Simulation summary

At the r2SCAN molecular dynamics level, a knocked-on nitrogen atom in boron nitride (h-BN structure, bonded to 3 B, 192-atom cell, 0 K, r2SCAN+rVV10 lattice parameters, PKA direction [0 -1 1 0.32] in four-index notation, 63° off-bond, 1.2 Å impact parameter on the B atom 2.6 Å ahead, individual trajectory, recoil energy 24.8 eV) shows a potential energy relative to the perfect crystal at 27.12 fs of 19.96 eV, a potential energy relative to the perfect crystal at 38.7 fs of 18.60 eV, a potential energy relative to the perfect crystal at 58.19 fs of 18.41 eV, a potential energy relative to the perfect crystal at 86.5 fs of 17.63 eV and a potential energy relative to the perfect crystal at 129.66 fs of 15.58 eV. According to PBEsol on r2SCAN geometries, a knocked-on nitrogen atom in disilicon dinitride oxide (sinoite structure, c < b < a, PKA bonded to 3 Si, 200-atom supercell, 0 K, recoil along [-0.17 1 -0.64], 54° from the direction to a bonded neighbor, impact parameter 1.4 Å with the Si atom 1.0 Å ahead, single trajectory, PKA energy 17.2 eV) (remark: not checked against measurements) has an excess potential energy ΔE_pot over the pristine lattice at the trajectory's highest-energy snapshot of 13.64 eV. According to PBEsol on r2SCAN geometries, a knocked-on antimony atom in gallium antimonide in F4̄3m (single 15.7 eV recoil along [0.17 -1 0.01] in a 144-atom cell at 0 K, 4-fold Ga coordination, launched 48° from the vector to a bonded neighbour, initial line of flight passing 1.8 Å from the Ga atom 4.8 Å ahead) (remark: not checked against measurements) has an excess potential energy ΔE_pot over the pristine lattice at the trajectory's highest-energy snapshot of 11.01 eV. At the r2SCAN molecular dynamics level, a knocked-on phosphorus atom in gallium phosphide in F4̄3m (PKA coordinated by 4 Ga, 144-atom supercell, 0 K, recoil about 3° off [110] and 33° from the direction to a bonded neighbor, impact parameter 0.2 Å with the P atom 3.9 Å ahead, single trajectory, PKA energy 15.7 eV) shows a potential energy relative to the perfect crystal at 437.97 fs of 10.22 eV and a potential energy relative to the perfect crystal at 650.37 fs of 8.15 eV.